Simulation summary

bilayer of H-WSTe (Te-W-S from the bottom) on H-WSTe (S-W-Te from the bottom) midway between AbA BcB and AbA CaC stacking, stacking sequence read from the bottom up, capital letters denote anions by HSE06-D3(BJ) on r2SCAN+rVV10 geometries (remark: not checked against measurements; sensitive to the layer spacing, which this method didn't relax) => energy relative to AbA BcB stacking 29.85 meV per unit cell
parallel bilayer of H-WTe2 midway between AbA BcB and AbA CaC stacking, stacking sequence read from the bottom up, capital letters denote anions by r2SCAN+rVV10 (remark: not checked against measurements) => energy relative to AbA BcB stacking 17.85 meV per unit cell, interlayer spacing between the facing atomic planes 3.725 Å
bilayer of H-MoSTe (S-Mo-Te from the bottom) on H-MoSTe (Te-Mo-S from the bottom) midway between AbA BcB and AbA CaC stacking, stacking sequence read from the bottom up, capital letters denote anions by HSE06-D3(BJ) on r2SCAN+rVV10 geometries (remark: not checked against measurements; sensitive to the layer spacing, which this method didn't relax) => energy relative to AbA BcB stacking 29.03 meV per unit cell
WSSe/WSSe bilayer in AbA AbA stacking whose lower layer has its Se side up and upper layer its Se side down, sequence S-W-Se then Se-W-S from the bottom, biaxial strain of -4%, stacking sequence read from the bottom up, capital letters denote anions by HSE06-D3(BJ) on r2SCAN+rVV10 geometries (remark: not checked against measurements; sensitive to the layer spacing, which this method didn't relax) => energy relative to AbA BcB stacking 115.77 meV per unit cell
a bilayer of MoSSe (S-Mo-Se from the bottom) on MoSSe (Se-Mo-S from the bottom) in AbA AbA stacking, at -2% biaxial strain, sites lettered from the bottom, anions in capitals by DFT (LDA) (remark: not checked against measurements) => energy relative to AbA BcB stacking 71.05 meV per unit cell, interlayer spacing between the facing atomic planes 3.645 Å
bilayer of H-WSeTe (Se-W-Te from the bottom) on H-WSeTe (Te-W-Se from the bottom) in AbA AbA stacking, stacking sequence read from the bottom up, capital letters denote anions by DFT (LDA) (remark: not checked against measurements) => energy relative to AbA BcB stacking 83.83 meV per unit cell, interlayer spacing between the facing atomic planes 3.778 Å